Simulation summary

compound & symmetry & case & method & median of the optical transition energies [eV] \\
\hline
RbNaO & F-43m & - & HSE06+BSE & 4.777 \\
Li$_{2}$TiTeO$_{6}$ & Fm$\bar{3}$m & - & mBJ & 7.440 \\
KNaLi$_{2}$Se$_{2}$ & P4mm & - & r2SCAN+D3(BJ) & 6.662 \\
Rb2NaAlCl6 & Fm-3m, No. 225 & - & DFT-LDA & 9.656 \\
RbInF2Cl2 & P4/mmm & using the CsInF2Cl2 cell parameters & mBJ & 13.09 \\